Calculations on CoIn2Mg2 [P4/mmm, #123] with DFT (PBEsol) (remark: doubtful: the cell and its end members may not have kept one structure) yield an energy of mixing from CoIn4 and CoMg4 in the Pm-3m structure of -76.15 meV/atom.